First-principles data

Formula, System, Method, Remark, Result
As-site-doped InAs (F-43m) with 6.6×10²⁰ C atoms per cm³ (3.7% of that sublattice), "periodic doping with neutral atoms, cell held at the pristine r2SCAN+rVV10 size and shape", r2SCAN, not checked against measurements, mean linear lattice strain if the cell were freed -0.639 %; linear lattice strain per dopant density -9.70 Å³; calculated change in the band gap from the dopants' lattice strain alone 0.105 eV
tantalum-doped 2H-WS2 (P63/mmc) at a doping level of 3.7×10²⁰ atoms/cm³ (2% W-site substitution), "layered bulk, ordered array of neutral dopants, undoped r2SCAN+rVV10 cell", r2SCAN+rVV10, not checked against measurements, mean linear lattice strain if the cell were freed -0.049 %; lattice strain along c if the cell were freed -0.455 %; lattice strain perpendicular to c if the cell were freed 0.153 %; linear lattice strain per dopant density -1.34 Å³; calculated change in the band gap from the dopants' lattice strain alone -0.026 eV
Ge (Fd-3m) with In on 1.85% of the Ge sites (8.1×10²⁰ cm⁻³), "periodic array of neutral dopants, at the undoped r2SCAN lattice", r2SCAN, -, mean linear lattice strain if the cell were freed 0.305 %; linear lattice strain per dopant density 3.77 Å³
"2H-MoS2:Nb (P63/mmc, 12.5% Mo-site substitution, [Nb] = 2.3×10²¹ cm⁻³)", "layered bulk, ordered array of neutral dopants, undoped r2SCAN+rVV10 cell", r2SCAN+rVV10, not checked against measurements, mean linear lattice strain if the cell were freed 0.089 %; lattice strain along c if the cell were freed -1.465 %; lattice strain perpendicular to c if the cell were freed 0.866 %; linear lattice strain per dopant density 0.39 Å³; calculated change in the band gap from the dopants' lattice strain alone -0.094 eV
"Ge-doped SnO2 (P42/mnm, 2.08% of Sn sites substituted, 5.7×10²⁰ cm⁻³)", "neutral dopants in a periodic supercell, undoped r2SCAN lattice parameters", r2SCAN, not checked against measurements, mean linear lattice strain if the cell were freed -0.166 %; lattice strain along c if the cell were freed -0.207 %; lattice strain perpendicular to c if the cell were freed -0.145 %; linear lattice strain per dopant density -2.88 Å³; calculated change in the band gap from the dopants' lattice strain alone 0.059 eV
SiGe (F-43m) with Ga on 0.926% of the Si sites (2.2×10²⁰ cm⁻³), "ordered alloy, periodic array of neutral dopants, at the undoped r2SCAN lattice", r2SCAN, not checked against measurements, mean linear lattice strain if the cell were freed 0.019 %; linear lattice strain per dopant density 0.86 Å³; calculated change in the band gap from the dopants' lattice strain alone 0.001 eV
Te-doped 3C-SiC (F-43m) with 3.7% of the C sites substituted (1.8×10²¹ cm⁻³), "neutral dopants in a periodic supercell, undoped r2SCAN lattice parameters", r2SCAN, not checked against measurements, mean linear lattice strain if the cell were freed 1.258 %; linear lattice strain per dopant density 7.02 Å³; calculated change in the band gap from the dopants' lattice strain alone 0.024 eV
2H-WSe2 (P63/mmc) with As on 2.08% of the Se sites (6.7×10²⁰ cm⁻³), "bulk layered crystal, periodic array of neutral dopants, at the undoped r2SCAN+rVV10 lattice", r2SCAN+rVV10, "not checked against measurements; rough, as the carriers share unlike valleys", mean linear lattice strain if the cell were freed -0.126 %; lattice strain along c if the cell were freed -0.666 %; lattice strain perpendicular to c if the cell were freed 0.143 %; linear lattice strain per dopant density -1.88 Å³; calculated change in the band gap from the dopants' lattice strain alone -0.033 eV